Computed values

compound; symmetry; case; theory; remark; result
ordered Mg0.5Cd0.5Ga2O4; F-43m; +2% biaxial strain in the (001) plane, other dimensions held; GGA-PBE; without LO-TO splitting; highest zone-center phonon frequency 671 cm-1
TaTiO4; Pmn21; -; GGA-PBE; -; "density 7.062 g/cm³; mean distance to the nearest neighbour 1.979 Å; lattice constant a 3.013 Å; lattice constant b 9.578 Å; lattice constant c 4.772 Å; mean distance from the Ta site to its 6 nearest neighbours 2.037 Å"